DFT results

With hybrid DFT (HSE06), we obtain for a (10-11)-oriented surface of Ti2Pd2Sn (No. 166) (slab thickness = 3.7 Å) (remark: doubtful: it includes the strain energy of another functional's geometry) a surface energy of 1.72 J/m².
Calculations on the (100) surface of CaSbO4 (P-1) (15.4 Å film) with DFT (PBEsol) yield a surface energy of 1.19 J/m².
Calculations on the (110) surface of NaTaN2 (I-42d) (3.8 Å film) with r2SCAN+D3(BJ)-ATM yield a surface energy of 2.09 J/m².
Calculations on a (100)-oriented surface of NbRhNi (No. 38) (slab thickness = 9.6 Å) with r2SCAN+rVV10 yield a surface energy of 2.82 J/m².
Calculations on a (100)-oriented surface of Zr3TiN4 (No. 139) (slab thickness = 9.0 Å) with DFT (PBEsol) yield a surface energy of 1.58 J/m².
Calculations on a (001)-oriented surface of Zr2PdSe6 (No. 12) (slab thickness = 10.1 Å) with PET-OMAD-S (machine-learned potential) yield a surface energy of 0.74 J/m².
With hybrid DFT (HSE06), we obtain for a (010)-oriented surface of InAl2As3 (No. 9) (slab thickness = 6.2 Å) a surface energy of 0.73 J/m².
Calculations on a (110)-oriented surface of Ba3Pd2Ge4 (No. 12) (slab thickness = 4.0 Å) with hybrid DFT (HSE06) (remark: doubtful: it includes the strain energy of another functional's geometry) yield a surface energy of 0.63 J/m².